Crystal & System & Method & Remark & Mean Bader charge of Mg [e] & Mean Bader charge of Hf [e] & Mean Bader charge of Zr [e] & Mean Bader charge of O [e] \\
\hline
monoclinic (P21/c) Hf0.5Zr0.5O2 with Mg on 3.12% of the cation sites and compensating vacancies on 1.56% of the O sites & clamped to the polar phase's (111) plane at -1% biaxial strain, in its own lowest orientation, one quasi-random Zr16Hf15MgO63 cell & r²SCAN+rVV10 & the monoclinic phase is strongly distorted & 1.77 & 2.73 & 2.69 & -1.36 \\